DFT results

MgCrO4 (magnesium chromate) (I41/amd), (110) face, film thickness 7.0 Å; r2SCAN (remark: doubtful); average distance from each atom to its closest neighbor: 1.724 Å; vertical distance between the film's topmost and bottommost nuclei: 6.609 Å; smallest interatomic separation: 1.660 Å
rock-salt thallium(I) bromide (Fm-3m), (110) face, film thickness 13.9 Å; PBEsol; average distance from each atom to its closest neighbor: 3.132 Å; vertical distance between the film's topmost and bottommost nuclei: 11.62 Å; smallest interatomic separation: 3.100 Å
orthorhombic germanium monosulfide (Pnma), 2D slab, 3-layer-thick film; rev-vdW-DF2; average distance from each atom to its closest neighbor: 2.445 Å; thickness between the outermost atoms: 13.18 Å; avg. interlayer spacing: 5.275 Å
LiMnPO4 (LMP) (I-4), (100) face, film thickness 7.2 Å; PBEsol; average distance from each atom to its closest neighbor: 1.653 Å; vertical distance between the film's topmost and bottommost nuclei: 6.657 Å; smallest interatomic separation: 1.514 Å
6H-zinc sulphide, (10-10) face, film thickness 4.4 Å; PBEsol; average distance from each atom to its closest neighbor: 2.178 Å; vertical distance between the film's topmost and bottommost nuclei: 3.877 Å; smallest interatomic separation: 2.069 Å
ilmenite zinc metastannate, (0001) face, film thickness 4.8 Å; PBE; average distance from each atom to its closest neighbor: 1.955 Å; vertical distance between the film's topmost and bottommost nuclei: 2.866 Å; smallest interatomic separation: 1.921 Å
Mg2Hg2S3Se (R3m), (11-20) face, film thickness 8.4 Å; r2SCAN; average distance from each atom to its closest neighbor: 2.443 Å; vertical distance between the film's topmost and bottommost nuclei: 6.745 Å; smallest interatomic separation: 2.385 Å
Sr2CN2Cl2 (C2/m), (010) face, film thickness 6.3 Å; PBEsol; average distance from each atom to its closest neighbor: 2.067 Å; vertical distance between the film's topmost and bottommost nuclei: 4.557 Å; smallest interatomic separation: 1.233 Å
HfZrSn2O8 (I-4); PBE (remark: doubtful); average distance from each atom to its closest neighbor: 2.028 Å
CdSb4 (P21/c), (001) face, film thickness 4.5 Å; PBE; average distance from each atom to its closest neighbor: 2.827 Å; vertical distance between the film's topmost and bottommost nuclei: 3.483 Å; smallest interatomic separation: 2.768 Å
Mn3Sn (P63/mmc), (0001) face, film thickness 6.4 Å; PBEsol; average distance from each atom to its closest neighbor: 2.531 Å; vertical distance between the film's topmost and bottommost nuclei: 4.735 Å; smallest interatomic separation: 2.475 Å
FeSb (iron monoantimonide) (P63/mmc), (11-20) face, film thickness 8.0 Å; PBE; average distance from each atom to its closest neighbor: 2.564 Å; vertical distance between the film's topmost and bottommost nuclei: 6.181 Å; smallest interatomic separation: 2.502 Å
TiTaSi2 (Immm), (100) face, film thickness 7.1 Å; PBE; average distance from each atom to its closest neighbor: 2.570 Å; vertical distance between the film's topmost and bottommost nuclei: 5.436 Å; smallest interatomic separation: 2.532 Å
ordered PtGe0.5Si0.5, (001) slab, thickness t ≈ 11 Å (ordered-cell indices), Sn substitution at the outermost Si sites; PBEsol; average distance from each atom to its closest neighbor: 2.464 Å; thickness between the outermost atoms: 9.999 Å; substituent–host NN distance in the slab: 2.729 Å
ordered Ba0.5Ca0.5F2 (R-3m), (11-20) face, film thickness 8.4 Å; PBE; average distance from each atom to its closest neighbor: 2.376 Å; vertical distance between the film's topmost and bottommost nuclei: 6.426 Å; smallest interatomic separation: 2.278 Å
2H-gallium antimonide, (10-10) face, film thickness 3.7 Å; PBEsol; average distance from each atom to its closest neighbor: 2.617 Å; vertical distance between the film's topmost and bottommost nuclei: 2.034 Å; smallest interatomic separation: 2.617 Å
CuZnSe2 (R3m), (11-20) surface, 7.8 Å film; PBEsol; average distance from each atom to its closest neighbor: 2.332 Å; vertical distance between the film's topmost and bottommost nuclei: 6.524 Å; smallest interatomic separation: 2.305 Å
CaMgC4 (Cm), (010) face, film thickness 5.5 Å; PBE; average distance from each atom to its closest neighbor: 1.599 Å; vertical distance between the film's topmost and bottommost nuclei: 4.409 Å; smallest interatomic separation: 1.252 Å
MoReS4 (Cc), 2D slab, 2-layer-thick film; r2SCAN+D3(BJ); average distance from each atom to its closest neighbor: 2.376 Å; thickness between the outermost atoms: 9.386 Å; avg. interlayer spacing: 6.161 Å
CuPt-ordered In0.5Ga0.5Sb, (11-20) face, film thickness 8.9 Å; PBEsol; average distance from each atom to its closest neighbor: 2.687 Å; vertical distance between the film's topmost and bottommost nuclei: 7.642 Å; smallest interatomic separation: 2.634 Å
Te2GeO6 (P21/c), (010) surface, 13.8 Å film; PBEsol; average distance from each atom to its closest neighbor: 1.889 Å; vertical distance between the film's topmost and bottommost nuclei: 12.73 Å; smallest interatomic separation: 1.800 Å
Pd (palladium), (10-10) slab, around 14 angstroms thick, outermost palladium swapped out for ruthenium; PBE; average distance from each atom to its closest neighbor: 2.714 Å; thickness between the outermost atoms: 12.47 Å; substituent–host NN distance in the slab: 2.617 Å
Sc2InAlN4 (C2/m), (010) face, film thickness 7.9 Å; PBE; average distance from each atom to its closest neighbor: 2.056 Å; vertical distance between the film's topmost and bottommost nuclei: 6.374 Å; smallest interatomic separation: 1.899 Å
InGa2Sb3 (P3m1), (11-20) face, film thickness 4.4 Å; PBEsol; average distance from each atom to its closest neighbor: 2.642 Å; vertical distance between the film's topmost and bottommost nuclei: 3.087 Å; smallest interatomic separation: 2.605 Å